r2SCAN+rVV10 predicts that (0001)-oriented wurtzite GaN between shorted (111)-oriented aluminum electrodes (8 cation planes thick, fcc Al strained to fit the film, single domain, at the interface that the polarization points toward) (remark: not checked against measurements; an electrode reconstructed; an interface reacted) has an areal density of contacts from the film's Ga to the electrode's Al of 11.4 per nm², a shortest length of contacts from the film's Ga to the electrode's Al of 2.65 Å and a mean length of contacts from the film's Ga to the electrode's Al of 2.68 Å.